DFT results

| Compound | Symmetry | Case | Method | Remark | Result |
|---|---|---|---|---|---|
| F-43m InSb containing 9.0×10²⁰ cm⁻³ of S_Sb defects (6.25% of Sb sites) | - | periodic impurity array (q = 0), undoped r2SCAN+rVV10 latt. params., w/o SOC | r2SCAN | not checked against measurements | Fermi level above the conduction band edge (undoped host with as many electrons in rigid bands) 1.082 eV; density of states at the Fermi level (undoped host with as many electrons in rigid bands) 4.1e+21 per eV per cm³ |
| zinc-blende GaAs | F-43m | Au on Ga's site, in its lowest form at each charge | HSE06 | - | transition level above valence band (-1/-2) 0.71 eV; pressure coefficient of the transition level's height above the valence band (-1/-2) 13 meV/GPa; pressure coefficient of the transition level's depth below the conduction band (-1/-2) 104 meV/GPa |
| In-substituted wurtzite GaN (8.33% cation-site substitution) | - | (0001) film, equibiaxial strain +1%, one SQS realization (Ga44In4N48), lowest unconstrained path found for polarization switching in 48 f.u. | r2SCAN | not checked against measurements | switching barrier 106.4 meV per formula unit |
| Bi monomer at an A step (square microfacet) on Ti(0001) | - | - | r2SCAN+rVV10 | - | energy at the step's foot relative to the terrace -0.645 eV |
| TaBr* to Ta* + Br* step over Si-terminated TaSi2(10-12) pre-covered by Cl at 3.9 per nm² | - | cell cross-section 1.53 nm^2 | harmonic transition-state theory on RPBE//rev-vdW-DF2 | the layer rearranges into a higher form than its reference, and a lower one may exist; only an estimate, as no saddle converged | log10 of the forward rate constant in s⁻¹ (200 °C) -12.1; log10 of the forward rate constant in s⁻¹ (300 °C) -7.9; log10 of the forward rate constant in s⁻¹ (400 °C) -4.9 |
| 4H-SiC | No. 186 | Ga_Si-C_i pair, 4H polytype, charge 0, spin 1/2, on the quasi-cubic site of Si, about Cs symmetry, nucleus: C with 1 C at 1.28 Å, 2 Si at 1.80 to 1.97 Å and 1 Ga at 2.20 Å, part of the defect and with the most spin, mean of 2 alike | r2SCAN on HSE06 geometries | in a test radical the isotropic part was over 25% off the all-electron value | isotropic ¹³C hyperfine coupling a 101 MHz; axial ¹³C hyperfine coupling b (A∥ = a + 2b) 28.8 MHz |
| Si on C's site near the interface of nitrided SiO2 on the polar faces of 4H-SiC | - | 0.7 Å into the 4H-SiC from interface 1, the Si face, (0001), of 4H-SiC against nitrided SiO2, at a site bonded to 4 Si, Fermi level at the VBM of 4H-SiC, against Si and graphite | HISS | one site in one model; includes a wider rearrangement of the stack; its rebonding leaves an atom further out short of a bond; not converged with the cell's size; not checked against measurements | formation energy (charge +4) 0.96 eV |
| fluorinated monoclinic HfO2(-111), with 18.3 F per nm² | - | reaction Hf* + N2H4(g) → Hf(N2H4)* at a top Hf atom (originally bonded to 6 F; already out on the surface, 6.3 Å from its lattice site), in a rebuilt form of the surface, 1.31 nm² cell | HSE06-D3(BJ)//r2SCAN+rVV10 | not checked against measurements; the surface has many rebuilt forms, and lower ones may exist; the surface is metastable, as it has a lower form | reaction energy of the ligand's uptake -1.41 eV |
| solid AgCl | Fm-3m | etch reaction AgCl(s) + PMe3(g) → AgCl(PMe3)(g) | r2SCAN+rVV10 | - | overall reaction energy per atom removed 0.38 eV |
| Al2O3 film on the As-terminated In0.5Ga0.5As(001) substrate | - | As atom (bonded to 1 O at 1.79 Å, 1 Ga at 2.56 Å and 1 In at 2.70 Å; bonded to the added O; 0.9 Å into the In0.5Ga0.5As from the interface) at an As dangling bond (backed by one As, one Ga and one In) with O in place of the As (charge 0; 1.5 Å into the In0.5Ga0.5As from the interface) in a stack | HSE06 ΔSCF | atoms' shifts narrowly missed their lab check; one small model of the interface; the alloy is an ordered stand-in | core-level As 3d binding-energy shift (relative to the mean line inside the In0.5Ga0.5As without the defect) 0.38 eV |
| wurtzite-type GaN with lithium substituted on 4.17% and tantalum on 4.17% of the cation sites | - | fully relaxed, single Ga44Li2Ta2N48 SQS | HSE06 | not checked against measurements | lattice constant a 3.201 Å; lattice constant c 5.183 Å |
| Ti2N | No. 136 | interstitial B diffusion, slowest axis, ∥ (001) plane | r2SCAN + harmonic transition-state theory | not checked against measurements; one saddle of the network is mostly a move of host atoms, with an assumed prefactor | log10 of the diffusivity in m²/s (100 °C) -43.6; log10 of the diffusivity in m²/s (400 °C) -27.5; log10 of the diffusivity in m²/s (800 °C) -20.1; activation energy of diffusion (Arrhenius slope at 400 °C) 2.67 eV; log10 of the diffusion prefactor D0 in m²/s (400 °C) -7.5 |